## α-quartz SiO2(0001) with 9.7 F per nm², etch step (*O)SiF3 + FNO(g) → *ONO + SiF4(g) (FNO breaking the last Si-O back bond; once the site has reacted with 1 HF), 1.44 nm² cell
r2SCAN+rVV10 results
zero-point contribution to the activation barrier measured from the adsorbed reactant: 0.02 eV
ΔZPE (separated reactants → TS): 0.04 eV
ΔZPE_ads (before reaction): 0.03 eV
zero-point vibrational energy (ZPVE) correction to the reaction energy, with reactants and products at infinite separation: 0.01 eV